Calculated properties

Compound & Symmetry & System & Theory & Remark & Result \\
\hline
Ba2 In3 Sn1 Zn4 & P-4m2 & zinc-site aluminum (Al_{Zn}) (site 2 of 3), 1/16 substitution & PBEsol & - & DOS near E_F (about ±0.4 eV) 0.408 states/eV per atom \\
Ba1 Ca1 N4 & C2 & nitrogen-site carbon (C_{N}) (site 2 of 2), 1/16 substitution & MGGAC & - & DOS near E_F (about ±0.4 eV) 0.436 states/eV per atom \\
Co1 Mn1 V6 & P4/mmm & neutral hydrogen at an interstitial site (H_{i}), 32-atom supercell, referenced to the pure elements & r2SCAN+rVV10 & - & E_f 0.08 eV \\
Ag1 B1 Pt2 & R3m & (11-20) face, d_slab = 7.6 Å & r2SCAN & - & work function 5.07 eV \\
chromium monogermanide & P6/mmm & (10-10) face, d_slab = 5.7 Å & r2SCAN & doubtful & net spin moment 0.39 Bohr magnetons per atom \\
lead(IV) sulfide & Pa-3 & - & HSE06 & - & calculated max. energy gap near E_F 1.549 eV; calculated energy gap between occupied and unoccupied states 1.549 eV \\
Ba1 Bi1 Cu1 Te3 & P-1 & bismuth-site titanium (Ti_{Bi}), 1/6 substitution & MACE-MPA-0 (machine-learned potential) & - & substitution energy -0.98 eV \\
Hf1 In1 N1 Ti1 & P-3m1 & (11-20) face, d_slab = 7.9 Å & optB88-vdW & - & work function 3.69 eV \\